| Formula | Space group | Case | Method | Result |
|---|---|---|---|---|
| SrEuAl8 | #65 | (001) in-plane biaxial strain of -1.5% | PET-OMat-S (machine-learned potential) | strain energy 3.594 meV per atom; ⟨σ_∥⟩ (tension positive) -1.801 GPa |
| Nb2GaC MAX phase | #194 | - | PET-OMat-S (machine-learned potential) | heat of formation -0.6 eV per atom |